Computed values

HLE17 gives PbHgSSe [P2/m, no. 10] a computed minimum direct band gap of 1.988 eV.